First-principles data

Calculations on the (110) surface of RhCu8 [I4/mmm] (21.5 Å film) with DFT (r2SCAN) yield a workfunction of 4.6 eV.
With rev-vdW-DF2, we obtain for a (010)-oriented Al2NiPd6 surface [Fmmm, orthorhombic] (10.3 Å film) a workfunction of 5.1 eV.
Calculations on a (0001)-oriented PuCl3 surface [P63/m, hexagonal] (8.3 Å film) with DFT (PBEsol) (remark: doubtful) yield a workfunction of 5.4 eV.
With r2SCAN+SOC, we obtain for the (100) surface of Ga2Sn2Bi [P4/mbm] (8.6 Å film) a workfunction of 4.2 eV.